When monoclinic ordered HfS0.5Se1.5 in Pm, #6 is calculated with rev-vdW-DF2 (remark: doubtful: it includes the strain energy of another functional's geometry), the formation energy per atom is -1.47 eV/atom.

When tetragonal V4Rh in I4/m, #87 is calculated with SevenNet-l3i5 (machine-learned potential), the formation energy per atom is -0.17 eV/atom.

We ran PBEsol on tetragonal Ni5Ag in P4/mmm, #123 and found that its formation energy per atom is 0.12 eV/atom.

When tetragonal ordered Hg0.2Mg0.8S in I-4m2, #119 is calculated with HSE06, the formation energy per atom is -1.30 eV/atom.

We ran SevenNet-0 (machine-learned potential) on A-type Y2O3 in P-3m1 and found that its formation energy per atom is -3.52 eV/atom. In the lab, Y2O3 (C-type (bcc), Ia-3) shows a formation enthalpy of -1906 kJ/mol (298.15 K).

We ran PBEsol on Ti2SnC in R3m and found that its formation energy per atom is -0.80 eV/atom.

When monoclinic TaNbCTe2 in C2/m, #12 is calculated with rVV10, the formation energy per atom is -0.44 eV/atom.

We ran PBEsol on K2ThSnSe2S2 in P2/m and found that its formation energy per atom is -1.33 eV/atom.

We ran r2SCAN on tetragonal CaLi2InS4 in I-42m, #121 and found that its formation energy per atom is -1.25 eV/atom.

We ran MACE-MPA-0 (machine-learned potential) on Y2ZrAs3 in I4/mmm and found that its formation energy per atom is -1.38 eV/atom.

We ran r2SCAN on KNaCu2Br4 in I222 and found that its formation energy per atom is -1.18 eV/atom.

We ran LDA on rhombohedral CaCd2Zn2Te5 in R3m, #160 and found that its formation energy per atom is -0.55 eV/atom.

When tetragonal NaPVO4 in I-4, #82 is calculated with r2SCAN+D3(BJ), the formation energy per atom is -2.23 eV/atom.

When Na4CsI5 in Immm is calculated with r2SCAN, the formation energy per atom is -1.61 eV/atom.

We ran r2SCAN+D3(BJ) on monoclinic CH2As4 in Pm, #6 and found that its formation energy per atom is 0.31 eV/atom.

When tetragonal Au2InGaTe4 in I-42m, #121 is calculated with MACE-MPA-0 (machine-learned potential), the formation energy per atom is -0.26 eV/atom.

We ran PBEsol on orthorhombic ordered Hf0.25Zr0.75Pt2 in Immm, #71 and found that its formation energy per atom is -0.99 eV/atom.

When NaGeSb in P3m1 is calculated with HSE06, the formation energy per atom is -0.20 eV/atom.

When Al4Te3S in Cm is calculated with rVV10, the formation energy per atom is -0.50 eV/atom.

We ran PBEsol on hexagonal CaZnSn in P6_3/mmc, #194 and found that its formation energy per atom is -0.52 eV/atom.

When monoclinic ScSbTi4O11 in Cm, #8 is calculated with HSE06, the formation energy per atom is -2.91 eV/atom.

We ran PET-OMat-S (machine-learned potential) on orthorhombic Cs2Pb2Cl5Br in Amm2, #38 and found that its formation energy per atom is -1.67 eV/atom.

We ran r2SCAN on cubic YMgLa2 in Fm-3m, #225 and found that its formation energy per atom is 0.01 eV/atom.

When trigonal Hf2Ti3VN6 in P-3m1, #164 is calculated with PBEsol, the formation energy per atom is -1.74 eV/atom.